Calculated properties

[SevenNet-0 (machine-learned potential)] antifluorite potassium selenide, +3% biaxial strain in the (001) plane, other dimensions held: energy relative to the unstrained cell = 8.290 meV/atom, mean in-plane stress, positive in tension = 1.079 GPa
[MACE-MPA-0 (machine-learned potential)] Pb6MgSe7 (R-3m): elastic constant C44 = 32.02 GPa